Simulation summary

Formula, Symmetry, System, measured, Theory, Result
In2NP, R3m, -, -, GGA-PBEsol, cell parameter a 3.818 angstrom; c 19.15 angstrom; D_calc 5.658 g/cm³; average nearest-neighbor distance ⟨dNN⟩ 2.267 angstrom
Pb2MgSeTe2, P-3m1, -, -, PET-OMat-S (machine-learned potential), single-crystal elastic constant C44 29.11 GPa; Poisson's ratio (Voigt–Reuss–Hill average) 0.285; longitudinal sound speed in the polycrystalline material 3.183 km s⁻¹; vt (polycrystal) 1.745 km s⁻¹; Debye temperature from elastic constants 185.2 K
Ta5NbN3, Cm, -, -, GGA-PBE, cell volume per atom 13 Å3/atom
orthorhombic tridymite (SiO2), C2221, "+2.4% uniaxial strain along [100], other dimensions held", unstrained SiO2 (amorphous): static permittivity = 3.9 (298 K), GGA-PBE, static relative permittivity 4